First-principles data

[r2SCAN+rVV10] ZnH(OH) (Cmc2₁, orthorhombic): net moment = 0.00 μB per atom
[rev-vdW-DF2] NiRhAs (P4/nmm, tetragonal): net moment = 0.00 μB per atom
[r2SCAN+rVV10] Ba₂NiScGeO₃ (P4/nmm, tetragonal): net moment = 0.00 μB per atom
[r2SCAN] ZrNi (Pnma, orthorhombic): net moment = 0.00 μB per atom
[r2SCANh] Te₁₆SeO₄₇ (C2, monoclinic): net moment = 0.00 μB per atom
[r2SCAN] K₃CuF₆ (P2₁/c, monoclinic) (remark: the magnetic order is undecided): net moment = 0.00 μB per atom
[r2SCAN+rVV10] PdSeO₃ (P2₁/m, monoclinic): net moment = 0.00 μB per atom
[r2SCAN] RaCu₂ThS₄ (P2₁, monoclinic): net moment = 0.00 μB per atom
[r2SCAN] Si₃B₂N₆ (I4̄3m, cubic): net moment = 0.00 μB per atom
[r2SCAN] LiSr₂BiSe (P6₃/mmc, hexagonal): net moment = 0.00 μB per atom
[r2SCAN] Er₃PdCu (R3, rhombohedral) (remark: 4f moments left out): net moment = 0.00 μB per atom
[r2SCAN] LuYAl₂O₆ (P2₁/m, monoclinic): net moment = 0.00 μB per atom
[r2SCAN] AgTi3Te6 (P-31m) (remark: the magnetic order is undecided): net moment = 0.10 μB per atom
[r2SCAN] Ni₂PtAl₂Ge (P4/mmm, tetragonal): net moment = 0.00 μB per atom
[r2SCAN] ReGaSi (I4mm): net moment = 0.00 μB per atom
[revTPSS] Hf₅ZrS₈ (Cm, monoclinic): net moment = 0.00 μB per atom
[r2SCAN+rVV10] NaBiSe₂ (C2/c, monoclinic): net moment = 0.00 μB per atom
[PBEsol] V₂WRu (Fm3̄m, cubic): net moment = 0.00 μB per atom
[r2SCAN] Re₃B (Cmcm, orthorhombic): net moment = 0.00 μB per atom
[r2SCAN+U] V7(BO3)8 (P1): net moment = 0.28 μB per atom
[PBE0] Na₂Ca₁₁Mg₂₁Ga₂O₃₆ (P3̄m1, trigonal): net moment = 0.00 μB per atom
[r2SCAN] Cs₄La₇Th₅Ge₁₀Se₁₄ (P3m1, trigonal): net moment = 0.00 μB per atom
[r2SCAN+rVV10] TlZr₄Te₅ (P6̄m2, hexagonal): net moment = 0.00 μB per atom
[r2SCAN] Ti₂₅Pd₂₇Sn₂₆ (R3, rhombohedral) (remark: the magnetic order is undecided): net moment = 0.04 μB per atom